[r²SCAN-D4//ωB97X-D3(BJ)] gas-phase dissociation SnMe3(NH2) → SnMe3 + NH2 (remark: not checked against measurements): BDE at 0 K = 3.07 eV
[PBE0-D3(BJ)//ωB97X-D3(BJ)] loss of OH from GeCl₃(OH) to give GeCl₃ in the gas phase (remark: not checked against measurements): BDE at 0 K = 3.97 eV
[PBE0-D3(BJ)//ωB97X-D3(BJ)] gas-phase dissociation ZrF4(PMe3) → ZrF4 + PMe3 (remark: not checked against measurements): BDE at 0 K = 0.88 eV
[PBE0-D3(BJ)//ωB97X-D3(BJ)] gas-phase dissociation Si(NH2)(OMe)2 → Si(NH2)(OMe) + OCH3 (remark: not checked against measurements): BDE at 0 K = 2.74 eV